Calculated properties

Compound; Case; Method; Result
Si(001)-(2×1):H; "reaction Si2Cl6(g) + H* → SiCl3* + SiHCl3(g) (exchange with a surface group; the two bonds swap partners) at a surface Ge atom next to Si, 2.36 nm² supercell"; r2SCAN+rVV10; "TS bond length of the new Si-Ge bond 2.93 angstrom; TS bond length of the new Si-H bond 1.90 angstrom; Si-Si distance at the transition state (a bond that the reaction breaks) 2.92 Å; TS bond length of the scissile Ge-H bond 2.25 angstrom; lower limit for the imaginary reaction-coordinate frequency of the activated complex 878 cm-1"
2×1-reconstructed clean Ge(001) surface at +1.5% biaxial in-plane strain; reaction Si2H6(g) → Si2H5* + H* (dissociative adsorption) at the two atoms of one dimer (bare Ge and bare Ge), 2.64 nm² surface cell; r2SCAN+rVV10; "transition-state interatomic distance of the Si–Ge bond made in the reaction 2.76 angstrom; transition-state interatomic distance of the H–Ge bond made in the reaction 1.69 angstrom; TS bond length of the Si–H bond that is cleaved 1.76 angstrom; lower bound on the size of the imaginary frequency along the reaction coordinate at the TS 197 cm-1"